First-principles data

Within r2SCAN, the (011) face of SrCaGa4O8 [Imm2] is found to have a surface energy of 1.2 J/m².